Simulation summary

crystal	case	theory	remark	lower limit of log10 of the uptake rate on Cu(111) over that on bare HfO2 (150 °C)	lower limit of log10 of the uptake rate on Cu(111) over that on bare HfO2 (250 °C)	lower limit of log10 of the uptake rate on Cu(111) over that on bare HfO2 (350 °C)	upper limit of log10 of the uptake rate on Cu(111) over that on bare HfO2 (150 °C)	upper limit of log10 of the uptake rate on Cu(111) over that on bare HfO2 (250 °C)	upper limit of log10 of the uptake rate on Cu(111) over that on bare HfO2 (350 °C)
bare Cu(111) versus bare amorphous HfO2	initial uptake of HfCl4 after the inhibitor (dimethylamino)trimethylsilane (100 Pa; a layer with a one-molecule gap in each cell wherever it stays, which leaves bare HfO2 with none), precursor at 10 Pa	transition-state theory on optB88-vdW//r2SCAN+rVV10 (no better than guessing on published processes)	r2SCAN+rVV10 missed its lab check on sticking probabilities; first steps on ideal surfaces, not a film's selectivity; one patch of a glass that a learned potential made; the limits are for a further step that takes 1 s or no time; this approach missed its lab check on selectivity; uptake on bare HfO2 may be too high	-8.1	-9.6	-10.6	0.0	0.0	0.0